DFT results

- silver zinc zirconium fluoride (Ag2ZnZr2F14) (space group C2/m): r2SCAN meta-GGA (remark: Its Ag is formally divalent, but has no moment here. Opposed spins weren't tried, and may lie lower and have a far wider gap, so this state and its values may be false) E_f -2.94 eV atom⁻¹
- SrIr2Al9 intermetallic (space group I41/amd): r2SCAN meta-GGA compression modulus 114 GPa
- Hg2TeSe (space group P-4m2): r2SCAN+rVV10 mean Bader atomic volume of mercury 28.7 Å³, mean Bader atomic volume of tellurium 38.4 Å³, mean Bader atomic volume of selenium 31.5 Å³
- vanadium ruthenium boride (V7Ru6B8) (space group P6/m): r2SCAN meta-GGA mean atoms-in-molecules (AIM) charge on V 1.26 e, mean atoms-in-molecules (AIM) charge on Ru -0.51 e, mean atoms-in-molecules (AIM) charge on B -0.72 e